First-principles data

Q: What does DFT-r2SCAN give for D019 Ti3Ga(20-21) (space group P63/mmc)?
A: The electron work function is 4.11 eV.

Q: What does DFT-r2SCAN give for GdHg5(10-10) (space group P-62m)?
A: The electron work function is 4.03 eV.

Q: What does DFT-r2SCAN give for Ti4N(31-1) (space group C2/m)?
A: The electron work function is 4.02 eV.

Task: estimate the DFT-r2SCAN result for the (013) surface of Y2Co2Al (space group Immm).
Answer: electron work function 3.48 eV

Q: What does DFT-r2SCAN give for MgAu2In2(012) (space group Pmmn)?
A: The electron work function is 3.90 eV.

Task: estimate the r2SCAN+rVV10 result for Y2Cu2Ag(111) (space group Cmmm).
Answer: electron work function 3.59 eV

Task: estimate the DFT-r2SCAN result for Pt3Ge2(011) (space group Pnma).
Answer: electron work function 4.91 eV

Task: estimate the DFT-PBEsol result for Y4Se3S2(101) (space group C2/m).
Answer: electron work function 3.36 eV

Task: estimate the DFT-r2SCAN result for Pd12Cu6Sb(0001) (space group R-3).
Answer: electron work function 4.97 eV

Task: estimate the DFT-r2SCAN result for Co3Sn7(111) (space group Im-3m) (no spin).
Answer: electron work function 4.24 eV

Q: What does DFT-r2SCAN give for the (001) surface of TlCu4Se3 (space group P4/mmm)?
A: The electron work function is 3.54 eV.

Q: What does DFT-r2SCAN give for TaNb2C3(010) (space group Immm)?
A: The electron work function is 3.62 eV.

Q: What does DFT-PBEsol give for Ta5Si3N(0001) (space group P63/mcm)?
A: The electron work function is 3.80 eV.

Q: What does DFT-r2SCAN give for CuAl2-type Fe2B(112)?
A: The electron work function is 4.02 eV.
When Fe2B (I4/mcm) is measured, the work function is 3.3 eV.

Q: What does r2SCAN+D4 give for the (100) surface of As2Se6S (space group C2/m)?
A: The electron work function is 5.61 eV.

Q: What does r2SCAN+rVV10 give for Ba3Mg2Bi4(20-1) (space group C2/m)?
A: The electron work function is 2.64 eV.

Q: What does DFT-r2SCAN give for Zr3NiGe3(113) (space group C2/m) (no spin)?
A: The electron work function is 4.34 eV.

Q: What does DFT-r2SCAN give for the (221) surface of L12 Fe3Pt (space group Pm-3m)?
A: The electron work function is 4.54 eV.

Q: What does DFT-r2SCAN give for the (001) surface of YAlGe (space group Cmcm)?
A: The electron work function is 4.00 eV.

Q: What does DFT-r2SCAN give for the (105) surface of ZrFe2Si2 (space group I4/mmm) (no spin)?
A: The electron work function is 4.39 eV.

Q: What does DFT-r2SCAN give for the (10-11) surface of Ti3V2Si3 (space group P63/mcm)?
A: The electron work function is 3.73 eV.

Q: What does r2SCAN+rVV10 give for CaAgZn(001) (space group C2/m)?
A: The electron work function is 2.96 eV.

Task: estimate the r2SCAN+rVV10 result for the (010) surface of NaSn2Se3 (space group C2/m).
Answer: electron work function 4.15 eV

Q: What does DFT-r2SCAN give for Zr2Ti3Os(11-26) (space group R-3m)?
A: The electron work function is 3.55 eV.